formula, space group, method, calculated band gap [eV]
FeH2B2O5, "Cm, monoclinic", r2SCAN+U, 3.29